{"compound": "Cu2ZnGeTe2S2", "space_group": "Fmm2, no. 42", "method": "r2SCAN+SOC", "remark": "doubtful: it includes the strain energy of another functional's geometry", "alloy formation enthalpy from the I-42m parent compounds Cu2ZnGeTe4 and Cu2ZnGeS4 [meV/atom]": 63.70}